r²SCAN + transition-state theory run on H interstitial in low-density amorphous InGaZnO4 (5.53 g/cm³), simulation cell of 168 atoms, sample ID 6 (remark: a learned potential made the glass; not checked against measurements) finished: ratio of the proton's diffusivity to the deuteron's (at 100 °C) = 6.1, ratio of the proton's diffusivity to the deuteron's (at 200 °C) = 3.3, ratio of the proton's diffusivity to the deuteron's (at 300 °C) = 2.4, ratio of the proton's diffusivity to the deuteron's (at 400 °C) = 2.0